First-principles data

Formula	Space group	System	Theory	Result
Ca2Cu3Ge	P6_3/mmc	(10-10) facet, 4.6 Å thick film	r²SCAN	average nearest-neighbor distance 2.625 Å; film thickness measured between the outermost atomic centers 3.387 Å; min. internuclear distance 2.405 Å
Ag6Au2Al	Immm	-	r²SCAN+SOC	electronic density of states near the Fermi level (within about 0.4 eV) 0.267 states/eV per atom; E_mix (ref. Ag8Al and Au8Al, both I4/mmm) -40.55 meV per atom